DFT results

harmonic transition-state theory on optB88-vdW//rev-vdW-DF2 gives the reaction CH3CH2OH* → CH3CH2O* + H* on Ru(0001) precovered with 1.3 cod per nm² (1.59 nm² cell, cod: 1,5-cyclooctadiene) (remark: the same calculation in rev-vdW-DF2 missed its lab check on clean surfaces' barriers; any barrier to entering the layer is left out) a log10 of the reaction probability per collision from the gas (300 °C, if the layer doesn't block it) of -1.5. harmonic transition-state theory on rev-vdW-DF2 predicts that the reaction Mo(CH2CHCH2)Cp(CO)2* → Mo(cyclo[CCHCHCHCH])(CH2CHCH2)(CO)2* + H* on Mo(110) precovered with 4.6 O per nm² (simulation cell of 1.75 nm² in the surface plane) (remark: this method missed its lab check on clean surfaces' barriers; the barrier may be too high, as the path starts above the reactants' lowest state; any barrier to entering the layer is left out; may be too fast, as any rise to the separated fragments isn't counted) has a log10 of the reaction probability per collision from the gas (300 °C, if the layer doesn't block it) of 0.0.